First-principles data

[PBEsol+D3] AlGa3Se4F4 (P3m1): calculated band gap = 2.63 eV
[HSE06 hybrid DFT] Ca2SnSe3 (P-3m1): calculated band gap = 1.85 eV